Calculated properties

* karrooite (magnesium dititanate), (001) face, 15.2 Å thick layer: PET-OMAD-S (machine-learned potential) surface energy 1.28 J/m²
* HfTiN [#31], (100) face, 6.2 Å thick layer: LDA (remark: doubtful: it includes the strain energy of another functional's geometry) surface energy 2.99 J/m²
* SiGeO4 [Cmmm], (010) surface, 12.4 Å film: LAK (remark: doubtful: it includes the strain energy of another functional's geometry) surface energy 1.24 J/m²
* BiTaTe4 [Pmn21], (100) surface, 3.9 Å film: PBEsol surface energy 0.22 J/m²
* HZO [#11], (010) face, 5.4 Å thick layer: PBE surface energy 1.59 J/m²
* WMn2Sn [#225], (110) face, 8.6 Å thick layer: PET-OMat-S (machine-learned potential) surface energy 1.66 J/m²
* Cr3Te [#225], (110) face, 4.2 Å thick layer: LDA surface energy 1.18 J/m²
* Fe4Ni [#12], (100) face, 17.5 Å thick layer: MEAM (force field) surface energy 2.34 J/m²